First-principles data

When a surface Mg atom (bonded to 5 O, and to F of the adsorbate; 1.1 Å below the adsorbate-free surface's top heavy atom; Mg-O 2.01 to 2.12 Å, Mg-adsorbate F 1.98 Å; one of 2 alike) beside reacted WF6 (split into F5OW (with O from the slab, with no bond to the surface) and F (on Mg)) on hydroxylated MgO(111), with 13.1 bridging OH per nm² (coverage 1.09 per nm²) is calculated with PBEsol ΔSCF on r2SCAN+rVV10 geometries (remark: its lab check passed, but had no case like this; its calibration, in a metal, may not carry over; other products may be lower), the BE(Mg 2p3/2) relative to E_vac of the surface prior to adsorption (single-line experimental calibration) is 51.39 eV.